Ga2ZnSiAs4 [I-42m, tetragonal], +1% biaxial strain parallel to (100) by r²SCAN → frequency of the lowest Γ-point optical mode (negative values denote imaginary frequencies) 82.56 cm-1
In2TeS4 [C2/m, monoclinic] by rVV10 → frequency of the lowest Γ-point optical mode (negative values denote imaginary frequencies) -43.78 cm-1